First-principles data

We ran harmonic transition-state theory on optB88-vdW//rev-vdW-DF2 on N(CH3)2 ligand loss from Al(N(CH3)2)F* to give AlF* and N(CH3)2* on the Al-terminated (110) surface of Al3Ta (remark: the same calculation in rev-vdW-DF2 missed its lab check on barriers) and found that its log10 of the forward rate constant in s⁻¹ (200 °C) is 1.5, its log10 of the forward rate constant in s⁻¹ (300 °C) is 3.5, its log10 of the forward rate constant in s⁻¹ (400 °C) is 5.0 and its log10 of the backward rate constant in s⁻¹ (300 °C, per site at unit coverages) is 8.6. We ran PBE0-D3(BJ)//ωB97X-D3(BJ) on the gas-phase dissociative electron attachment e⁻ + c-C4H6F2 → C4H5F2⁻ (SMILES FC1(F)[CH]CC1) + H (parent molecule: 1,1-difluorocyclobutane) (remark: not checked against measurements) and found that its thermochemical threshold energy at 0 K is 3.18 eV. When an O atom (bonded to 2 Si at 1.62 Å with an angle of 121°; 6.2 Å into the amorphous SiO2 from the interface) in a stack of layer of (100)-oriented o-HfO2 with an amorphous SiO2 underlayer is calculated with PBEsol ΔSCF on HSE06 geometries (remark: atoms' shifts narrowly missed their lab check; one small model of the interface; includes this model's interface dipole), the core-level O 1s binding-energy shift (relative to the mean line inside the orthorhombic HfO2) is 1.67 eV, the initial-state part of the O 1s shift (relative to the mean line inside the orthorhombic HfO2) is -0.04 eV and the final-state (screening) part of the O 1s shift (relative to the mean line inside the orthorhombic HfO2) is 1.71 eV. We ran r²SCAN on the point defect Y_i in Al2Y (Fd-3m) (remark: not checked against measurements; its lowest form is Y on Al's site plus Al interstitial; a lower path may exist) and found that its migration volume is -9.8 Å³, its Vineyard attempt frequency is 23 THz and its magnitude of the saddle's imaginary frequency is 1.3 THz. We ran DD-r²SCAN on the point defect Mo_Ga in wurtzite gallium nitride (lowest-energy configuration for each charge state) (remark: not checked against measurements) and found that its lowest principal value of the elastic dipole (positive if it expands the crystal) (charge +2, Fermi level at the valence band top) is 1.3 eV, its middle principal value of the elastic dipole (positive if it expands the crystal) (charge +2, Fermi level at the valence band top) is 9.3 eV and its highest principal value of the elastic dipole (positive if it expands the crystal) (charge +2, Fermi level at the valence band top) is 10.8 eV. We ran HSE06 on Ta2N (P-3m1) (r2SCAN structure) and found that its ballistic conductance per area (across the (0001) plane) is 0.908 ×10¹⁵ S/m², its ballistic conductance per area (across the (10-10) plane) is 0.676 ×10¹⁵ S/m², its ballistic conductance per area (across the (11-20) plane) is 0.680 ×10¹⁵ S/m² and its ballistic conductance per area (across the (10-11) plane) is 0.733 ×10¹⁵ S/m². We ran DD-r²SCAN on the point defect Va_Zr in monoclinic zirconia (μ_tot(q = -1) = 1 μB, μ_tot(q = -2) = 0 μB, q = -1 in a metastable atomic configuration) (remark: one charge is never the lowest (negative U)) and found that its transition level above valence band (-1/-2) is 2.39 eV and its transition level below conduction band (-1/-2) is 3.62 eV. We ran r²SCAN+rVV10 on Ag_2 on bare Ge(100)-p(2×2) featuring buckled surface dimers, no passivation (lowest-energy structure found, unreacted with the surface) (remark: this method missed its lab check; may include a change of the surface itself) and found that its binding energy per atom against isolated adatoms (positive if bound) is 0.23 eV and its energy to detach one atom as an isolated adatom is 0.47 eV. We ran ωB97X-D3(BJ) on gaseous CHClI2 (name: chlorodiiodomethane) and found that its zero-point energy is 0.502 eV, its lowest harmonic wavenumber is 119 cm-1 and its highest harmonic wavenumber is 3213 cm-1. We ran ωB97M-V//r²SCAN+rVV10 on SiMe3Cl adsorbed on α-cristobalite SiO2(101) with 4.9 Si-CH3 per nm² (non-dissociative adsorption, θ = 0.61 nm⁻²) (remark: not checked against measurements) and found that its adsorption energy (negative if bound) is -0.36 eV. We ran PBEsol on a periodic (110) heterostructure of rutile-structured TiO2 and GeO2 (1 and 3 cation planes in turn, stress-free, space group Pmm2) (remark: not checked against measurements) and found that its lowest zone-center optical phonon (48-atom cell, no LO-TO splitting) is 81 cm-1 and its highest zone-center optical phonon (48-atom cell, no LO-TO splitting) is 842 cm-1. We ran HSE06 on the (N_O + Ti_Hf) complex in ferroelectric orthorhombic hafnium oxide (lowest-energy configuration for each charge state) (remark: not checked against measurements) and found that its lowest principal value of the elastic dipole (positive if it expands the crystal) (charge -1, Fermi level at the valence band top) is -4.0 eV, its middle principal value of the elastic dipole (positive if it expands the crystal) (charge -1, Fermi level at the valence band top) is -2.9 eV and its highest principal value of the elastic dipole (positive if it expands the crystal) (charge -1, Fermi level at the valence band top) is 2.0 eV. When brookite TiO2 with 2 Al for Ti and 2 Cl for O in 8 formula units (space group P21, fully optimized lattice, most stable atomic arrangement found) is calculated with r²SCAN+rVV10 (remark: not checked against measurements; the brookite cell's phonons weren't tested), the mean bond length of Ti is 1.948 Å, the effective coordination number of Ti is 5.4, the mean bond length of Al is 1.828 Å and the effective coordination number of Al is 4.2. When an O atom (bonded to 3 In and 1 Zn; 3.17 Å from the defect) at an O vacancy holding one H (charge -1; as H on metal; the missing O was bonded to 1 Ga and 3 Zn; nearest metals Zn at 1.8 Å, Zn at 1.9 Å, Zn at 2.0 Å, Ga at 3.0 Å and In at 3.3 Å) in a-InGaZnO4 is calculated with r²SCAN (remark: not checked against measurements; a learned potential made the glass; it may ionize in a larger cell; metals trap two of the electrons, and in HSE06 such forms are almost never as stable as charge +1; without the cell's charged background, about 0.2 eV higher per unit of positive charge; with the core hole its sign may differ), the initial-state O 1s binding-energy shift (relative to its element's mean in the defect-free film) is -0.09 eV and the initial-state O 1s binding-energy shift (relative to the same atom without the defect) is -0.12 eV. We ran r²SCAN on r²SCAN+rVV10 geometries on one H2O molecule in carbon-doped oxide (SiCOH) with one CH3 per Si (amorphous Si22C22O33H66 model) (at one supercell's bottleneck, with a closest H–O contact of 1.87 Å and its centre 1.71 Å from the nearest atom of the empty host) (remark: not checked against measurements; the glass is a bond-switching model; a lower path may be missing) and found that its barrier to permeation (highest point of the easiest path through the glass, relative to the free gas) is 0.03 eV and its barrier to diffusion (highest point of the easiest path through the glass, relative to the lowest site) is 0.42 eV. We ran r²SCAN on HfO2 with the monoclinic P21/c structure and 3.12% cationic substitution by Si (0 GPa, Hf31SiO64 quasirandom supercell, single configuration) (remark: not checked against measurements) and found that its shortest edge of the pseudocubic cell is 5.105 Å, its middle edge of the pseudocubic cell is 5.149 Å and its longest edge of the pseudocubic cell is 5.318 Å. When Ni5Al3 (Cmmm) (Ni content 0.2 at.% above stoichiometry, b axis longer than a) is calculated with r²SCAN + dilute-defect thermodynamics (remark: this method missed its lab check on diffusion in compounds), the effective activation energy at 300 °C of diffusion by the Al vacancy, formation plus migration (along b) is 3.41 eV, the effective activation energy at 300 °C of diffusion by the Ni vacancy, formation plus migration (along b) is 2.67 eV and the effective activation energy at 300 °C of diffusion by the Ni interstitial, formation plus migration (along b) is 4.10 eV. When gaseous YMe2(OH) (name: hydroxodimethylyttrium) is calculated with ωB97M-V without VV10//ωB97X-D3(BJ), the dipole moment is 2.33 D. When the gas-phase dissociation MeOCH2CH2OMe → CH2OMe + CH2OMe (parent molecule: 1,2-dimethoxyethane) is calculated with B2GP-PLYP-D3(BJ)//ωB97X-D3(BJ) (remark: not checked against measurements), the bond dissociation energy at 0 K is 3.38 eV. We ran optB88-vdW//PBE0-D3(BJ) on the gas-phase reaction MoOI4 → MoOI3 + I (remark: not checked against measurements) and found that its reaction enthalpy at 298 K is 105.7 kJ/mol. When three-step thermal Rh ALD on Rh(111) (cyclopentadienylbis(ethylene)rhodium(I), then HI, then H2) (doses: 10 Pa for 2 s then 100 Pa for 10 s then 100 Pa for 10 s, with 5 s purges) is calculated with a mean-field microkinetic model on rev-vdW-DF2 (worse than guessing on published processes) (remark: this model missed its lab check; the model has no sink for the precursor's carbon, so any that stays limits growth; no sign that the precursor is stable; the precursor may go on decomposing, so the real window may end far lower; the film may be impure; by-products leave only because the model's crowding weakens their binding), the highest temperature of the ALD window (scanned from 50 to 400 °C) is 400 °C. We ran rev-vdW-DF2 on an ordered monolayer of the phosphonic acid C12H27O3P (R-PO(OH)2 → RPO3H* + ½ H2, R = dodecyl) on bare Ir(111) (3.93 molecules per nm², 1 per cell) (remark: not checked against measurements) and found that its work function of the uncoated surface is 5.78 eV. We ran r²SCAN+rVV10 on a regular Al-O bond near the interface of orthorhombic Hf0.5Zr0.5O2(100) on amorphous Al2O3 (1.1 Å into the amorphous Al2O3 from interface 1, total charge 0, reaction: Al-O + H2 → Al-H + H-O) (remark: one path at one site in one model; an end point may not be fully relaxed; not checked against measurements) and found that its forward barrier is 0.72 eV, its reverse barrier is 0.39 eV and its reaction energy (final less initial state) is 0.33 eV. When L12 PdCu3 (Pm-3m) (r2SCAN structure) is calculated with LAK + Boltzmann transport with a constant mean free path (remark: not checked against measurements), the transverse orbital magnetoresistance Δρ/ρ (averaged over three axes, with field times mean free path at 100 T nm) is 1.6 %, the transverse orbital magnetoresistance Δρ/ρ (averaged over three axes, with field times mean free path at 1000 T nm) is 18 %, the longitudinal orbital magnetoresistance Δρ/ρ (averaged over three axes, with field times mean free path at 100 T nm) is 0.25 % and the longitudinal orbital magnetoresistance Δρ/ρ (averaged over three axes, with field times mean free path at 1000 T nm) is 4.3 %. When an ordered monolayer of the phosphonic acid C4H11O3P (R-PO(OH)2 → RPO3H* + ½ H2, R = butyl) on pristine (0001) facet of Ru (3.17 molecules/nm², 1 per cell) is calculated with rev-vdW-DF2 (remark: this kind of calculation missed its lab check), the monolayer thickness (from the uncoated surface's top atom to the molecules', not counting H) is 5.4 Å. We ran harmonic transition-state theory on rev-vdW-DF2 on the reaction Sc(CH3CH(CH2)CH3)Cp2* → Sc(CH3C(CH2)CH3)Cp2* + H* on Al/Sc-terminated Al3Sc(111) (remark: this method missed its lab check on barriers) and found that its log10 of the backward rate constant in s⁻¹ (300 °C, per site at unit coverages) is 8.7. We ran r²SCAN on an O vacancy holding one H (charge 0; as H on metal; the missing O was bonded to 2 In and 2 Ga; nearest metals In at 1.7 Å, Zn at 1.8 Å, Ga at 2.2 Å, Ga at 3.2 Å and Ga at 3.6 Å) in amorphous phase of In-Ga-Zn-O with 2:3:1 cation stoichiometry (remark: not checked against measurements; a learned potential made the glass; it may ionize in a larger cell; this form is never the stable one in HSE06) and found that its standard deviation of the whole ESR pattern from In, Ga and H hyperfine splittings is 172.4 mT, its standard deviation of the whole ESR pattern from In, Ga and H hyperfine splittings (without the nucleus that adds most) is 30.9 mT and its participation ratio of the spin (as a share of a cell of about 170 atoms) is 0.055. We ran r²SCAN-D4//rev-vdW-DF2 on solid Cu(C13H25N2)(C8H18Si2) (C13H25N2 has SMILES CC(=CC(C)=NCC(C)C)[N-]CC(C)C, C8H18Si2 has SMILES C[Si](C)(C)C#C[Si](C)(C)C) (molecular crystal, space group P-1, 2 formula units per primitive cell) (remark: the same calculation in rev-vdW-DF2 missed its lab check on differences between like compounds) and found that its static sublimation energy (no vibrations) is 128.5 kJ/mol, its sublimation enthalpy at 298 K is 124.8 kJ/mol and its D4 dispersion part of the static sublimation energy is 92.5 kJ/mol. When the fragmentation of gaseous GeH3(NiPr2) into GeH3 and NiPr2⁻ upon electron capture is calculated with ωB97M-V//ωB97X-D3(BJ) (remark: not checked against measurements), the thermochemical threshold energy at 0 K is 2.18 eV. We ran PBE0-D3(BJ)//ωB97X-D3(BJ) on the gas-phase dissociation GeMe(OH)3 → GeMe(OH)2 + OH (remark: not checked against measurements) and found that its bond dissociation energy at 0 K is 4.39 eV. We ran RPBE ΔSCF on r²SCAN+rVV10 geometries on an N atom (bonded to 2 C and Hf; one of 2 alike) of intact adsorbed Hf(NMe2)4 on pristine aluminum (111) substrate (adsorbed at a surface density of 0.91 × 10¹⁴ per cm²) (remark: its lab check passed, but had no case like this; the hole is probably overscreened in this small cell; a charge-transfer final state, so the main line may lie higher) and found that its core-level N 1s binding energy (from the Fermi level, calibrated to one measured line) is 398.60 eV. When an O atom (bonded to C, and to Al of the surface) of intact adsorbed HCOOH on clean (110) surface of NiAl (adsorbed at a surface density of 1.08 × 10¹⁴ per cm²) is calculated with r²SCAN+rVV10, the bond length O-C is 1.35 Å, the bond length O-Al (to the surface) is 1.80 Å and the height above the adsorbate-free surface's top heavy atom is 1.8 Å.